Calculated properties

We ran r²SCAN on the (0001) surface of corundum-type In2O3 (space group R-3c) (9.8 Å film) and found that its average nearest-neighbor distance is 2.081 Å, its slab thickness between the outermost nuclei is 7.543 Å and its minimum interatomic distance is 1.991 Å. When the (010) surface of W3GeSi5 (space group Fmm2) (13.7 Å film) is calculated with optB86b-vdW, the WF is 4.55 eV. When the (10$\bar{1}$0) face of wurtzite carborundum (slab thickness 10.7 Å, H-passivated) is calculated with HSE06@PBE, the calculated direct band gap is 4.079 eV. In the lab, bulk SiC (3C, F-43m) shows a smallest direct gap of 6.0 eV (298 K). We ran r2SCAN+D3(BJ)-ATM on the (0001) face of hexagonal lanthanum sesquioxide (space group No. 164) (12.4 Å thin film) and found that its calculated direct band gap is 4.511 eV. In the lab, La2O3 (C-form, Ia-3) shows an optical gap of 5.6 eV (film, onset of strong absorption, UV absorption edge).